Crystal	Symmetry	Case	Theory	Remark	¹³⁹La isotropic hyperfine coupling constant [MHz]	b(¹³⁹La) (A∥ = a_iso + 2b) [MHz]
hexagonal La2O3	P-3m1	Y on La's site next to Y on La's site, charge +1, spin 1/2, about Cs symmetry, nucleus: La with 7 O at 2.33 to 2.93 Å, 2.93 Å from the atom with the most spin	DFT-HSE06	the isotropic part lacks core polarization	-1.50	2.28